Calculations on Ga3Pt4Mg (space group R-3m) (at 8 GPa) with SevenNet-0 (machine-learned potential) yield a cell volume per atom of 14.9 Å³/atom.
With DFT (PBEsol), we obtain for Al4NiCoRu2 (space group P4mm) a cell volume per atom of 12.4 Å³/atom.
With DFT (PBEsol), we obtain for IrCoAl2 (space group P4/mmm) (+2% biaxial strain in the (001) plane) a cell volume per atom of 12.7 Å³/atom.
Calculations on MgSc2SiO6 (space group P-6m2) with optPBE-vdW yield a cell volume per atom of 11.0 Å³/atom.